Simulation summary

When one H trapped in an O vacancy in amorphous InGaZnO4 (mean over 3 sites with 1 In + 1 Ga + 2 Zn around the site) is calculated with HSE06 hybrid DFT (remark: a learned potential made the glass; not checked against measurements; leaves out levels buried in the valence band; some of its traps are shallow in r2SCAN, and may ionise in a larger cell), the filled KS defect level referenced to the conduction-band minimum, charge -1 is -0.62 eV. We ran HSE06 hybrid DFT on H_O in a-InZnO (In:Zn = 5:1) (mean over sites) (remark: a learned potential made the glass; not checked against measurements; leaves out levels buried in the valence band, so may be too shallow; some of its traps are shallow in r2SCAN, and may ionise in a larger cell) and found that its filled KS defect level referenced to the conduction-band minimum, charge -1 is -0.51 eV. When oxygen vacancy in amorphous In–Ga–Zn–O (In:Ga:Zn = 3:1:1) (mean over 3 sites with 3 In + 1 Ga around the O site) is calculated with HSE06 hybrid DFT (remark: a learned potential made the glass; probably too shallow; leaves out levels buried in the valence band; some of its traps are shallow in r2SCAN, and may ionise in a larger cell), the filled KS defect level referenced to the conduction-band minimum, charge 0 is -1.18 eV. When oxygen vacancy in amorphous In–Ga–Zn–O (In:Ga:Zn = 5:1:6) (mean over sites) is calculated with r2SCAN meta-GGA (remark: a learned potential made the glass; probably too shallow; leaves out levels buried in the valence band, so may be too shallow; some of its traps are shallow in r2SCAN, and may ionise in a larger cell), the filled KS defect level referenced to the conduction-band minimum, charge 0 is -0.44 eV. When an O vacancy in amorphous In-Ga-Zn oxide (In:Ga:Zn = 1:3:2) (mean over 3 sites with 2 In + 1 Ga + 1 Zn around the O site) is calculated with HSE06 hybrid DFT (remark: a learned potential made the glass; probably too shallow; leaves out levels buried in the valence band), the filled KS defect level referenced to the conduction-band minimum, charge 0 is -1.78 eV. When oxygen vacancy in amorphous Ga–Zn–O (Ga:Zn = 1:1) (mean over sites) is calculated with HSE06 (relaxed in HSE06) (remark: a learned potential made the glass; probably too shallow; leaves out levels buried in the valence band, so may be too shallow), the filled KS defect level referenced to the conduction-band minimum, charge 0 is -2.15 eV. When interstitial H in amorphous In-Ga oxide (In:Ga = 2:1) (mean over sites) is calculated with HSE06 (relaxed in HSE06) (remark: a learned potential made the glass; not checked against measurements; leaves out levels buried in the valence band, so may be too shallow; some of its traps are shallow in r2SCAN, and may ionise in a larger cell), the filled Kohn-Sham defect level relative to the conduction band minimum (charge -1, as a hydroxyl beside two trapped electrons) is -0.95 eV. When an O vacancy holding one H in amorphous In-Ga oxide (In:Ga = 1:5) (mean over sites) is calculated with HSE06 hybrid DFT (remark: a learned potential made the glass; not checked against measurements; leaves out levels buried in the valence band, so may be too shallow; some of its traps are shallow in r2SCAN, and may ionise in a larger cell), the filled KS defect level referenced to the conduction-band minimum, charge -1 is -1.42 eV. When an O vacancy in amorphous In-Ga-Zn oxide (In:Ga:Zn = 3:1:2) (mean over sites) is calculated with HSE06 hybrid DFT (remark: a learned potential made the glass; probably too shallow; leaves out levels buried in the valence band, so may be too shallow; some of its traps are shallow in r2SCAN, and may ionise in a larger cell), the filled KS defect level referenced to the conduction-band minimum, charge 0 is -0.99 eV. We ran DD-PBE0 on one H atom captured in an O vacancy in a-InGaZnO_x (In:Ga:Zn = 2:3:1) (mean over sites) (remark: a learned potential made the glass; not checked against measurements; leaves out levels buried in the valence band, so may be too shallow; some of its traps are shallow in r2SCAN, and may ionise in a larger cell) and found that its filled KS defect level referenced to the conduction-band minimum, charge -1 is -1.99 eV. We ran HSE06 hybrid DFT on oxygen vacancy in amorphous In–Zn–O (In:Zn = 1:5) (mean over 8 sites with 4 Zn around the O site) (remark: a learned potential made the glass; probably too shallow; leaves out levels buried in the valence band; some of its traps are shallow in r2SCAN, and may ionise in a larger cell) and found that its filled KS defect level referenced to the conduction-band minimum, charge 0 is -0.93 eV. We ran r2SCAN meta-GGA on an O vacancy holding one H in amorphous In-Zn oxide (In:Zn = 1:2) (mean over sites) (remark: a learned potential made the glass; not checked against measurements; leaves out levels buried in the valence band, so may be too shallow; some of its traps are shallow in r2SCAN, and may ionise in a larger cell) and found that its filled KS defect level referenced to the conduction-band minimum, charge -1 is 0.16 eV.